Calculated properties

Q: What does r2SCAN-D4//ωB97X-D3(BJ) give for SiHCl3 + GeH4 → SiH2Cl2 + GeH3Cl (gas-phase ligand exchange) (remark: not checked against measurements)?
A: The enthalpic barrier at 298 K from infinitely separated reactants along the singlet reaction path is 189.0 kJ/mol.

Q: What does CCSD(T)//ωB97X-D3(BJ) give for the gas-phase abstraction Al(CH3CH(CH3)O)(CH3)2 + H → Al(CH3CH(CH2)O)(CH3)2 + H2 (remark: the same calculation in ωB97M-V missed its lab check on activation energies)?
A: The activation enthalpy at 298 K relative to the separated reactants on the doublet surface is 37.2 kJ/mol.

Task: estimate the r2SCAN-D4//ωB97X-D3(BJ) result for the protonolysis reaction ZrCl2F2(g) + HF(g) → ZrClF3(g) + HCl(g) (remark: the same calculation in ωB97M-V missed its lab check on activation energies).
Answer: enthalpic barrier at 298 K from infinitely separated reactants along the singlet reaction path -23.1 kJ/mol

Task: estimate the PBE0-D3(BJ)//ωB97X-D3(BJ) result for Ni(CH2CHCH2)2 + SiCl(CH3)3 → Ni(CH2CHCH2)Cl + Si(CH2CHCH2)(CH3)3 (gas-phase ligand exchange) (remark: not checked against measurements).
Answer: enthalpic barrier at 298 K from infinitely separated reactants along the singlet reaction path 111.5 kJ/mol

Q: What does r2SCAN-D4//ωB97X-D3(BJ) give for SiF4 + SiH2I2 → SiF3I + SiH2FI (gas-phase ligand exchange) (remark: not checked against measurements)?
A: The enthalpic barrier at 298 K from infinitely separated reactants along the singlet reaction path is 158.7 kJ/mol.

Q: What does r2SCAN-D4//ωB97X-D3(BJ) give for the gas-phase abstraction Nb(CH3O)5 + OH → Nb(CH3O)4(HCHO) + H2O (remark: the same calculation in ωB97M-V missed its lab check on activation energies)?
A: The activation enthalpy at 298 K relative to the separated reactants on the doublet surface is -98.5 kJ/mol.

Task: estimate the PW6B95-D3(BJ)//ωB97X-D3(BJ) result for SiH2(OCH3)2 + BH3 → SiH3OCH3 + BH2OCH3 (gas-phase ligand exchange) (remark: not checked against measurements).
Answer: enthalpic barrier at 298 K from infinitely separated reactants along the singlet reaction path -25.8 kJ/mol

Task: estimate the ωB97M-V//ωB97X-D3(BJ) result for the gas-phase ligand exchange Mo(C2H5)Cl3 + Zn(C2H5)2 → Mo(C2H5)2Cl2 + Zn(C2H5)Cl (remark: not checked against measurements).
Answer: TS enthalpy relative to isolated reactants (triplet surface, T = 298 K) -6.1 kJ/mol